Crystal & System & Theory & Remark & Zirconium-91 principal hyperfine coupling (smallest in magnitude) [MHz] & Intermediate-magnitude principal value of the ⁹¹Zr hyperfine tensor [MHz] & A(⁹¹Zr) principal value (largest in magnitude) [MHz] \\
\hline
monoclinic zirconium oxide & Hf substitutional on Zr adjacent to a Cl substitutional on O, charge 0, spin 1/2, on the O site with 3 Zr at a mean 2.09 Å, about C1 symmetry, nucleus: Zr with 7 O at 2.06 to 2.29 Å, 5.58 Å from the atom with the most spin & HSE06 & hardly checked against measurements for such a metal; much of the isotropic part may be the PAW potential's error; the isotropic part is numerically unsure by about 3 MHz; the orbital term is left out, and may be large; the isotropic part lacks core polarization & -4.91 & -5.65 & -5.97 \\